First-principles data

a-InGaZnO4 model prepared by cooling at 270 K/ps, O atom (bonded to 1 In, 1 Ga and 2 Zn at 1.84 to 2.17 Å), defect-free, melt-quenched sample 2; HSE06 on r2SCAN geometries (remark: such values missed their lab check; a learned potential made the glass); quadrupole coupling C_Q of ¹⁷O -2.44 MHz